At the transition-state theory on rev-vdW-DF2//r2SCAN+rVV10 (no better than guessing on published processes) level, the initial uptake of tricarbonyl(2,3-dimethylbutadiene)ruthenium after the inhibitor acetic acid (100 Pa; a full layer wherever it stays) on bare Ru(0001) vs. amorphous Si3N4 (4.3 nm⁻² NH2, 4.3 nm⁻² NH) (precursor partial pressure 10 Pa) (remark: this method missed its lab check on sticking probabilities; first steps on ideal surfaces, not a film's selectivity; one patch of a glass that a learned potential made; the slab has a lower form; this approach missed its lab check on selectivity; uptake on Ru(0001) is rough; uptake on Si3N4 may be too low) shows a log10 of the relative uptake rate on Ru(0001) versus Si3N4 at 150 °C of -10.5, a log10 of the relative uptake rate on Ru(0001) versus Si3N4 at 250 °C of -8.4 and a log10 of the relative uptake rate on Ru(0001) versus Si3N4 at 350 °C of -5.9.